DFT results

Formula	Space group	Method	Result
Mg2Ga2S2Se3	No. 164	DFT-LDA	arithmetic mean of the Voigt and Reuss shear moduli 24.39 GPa; Hill-averaged Young's modulus 62.29 GPa; C11 101.6 GPa; C12 39.01 GPa; C13 20.78 GPa
Au3Cu2	No. 166	MACE-MPA-0 (machine-learned potential)	arithmetic mean of the Voigt and Reuss shear moduli 24.73 GPa; Hill-averaged Young's modulus 69.74 GPa; C11 186.1 GPa; C12 120.3 GPa; C13 98.21 GPa; C33 165.5 GPa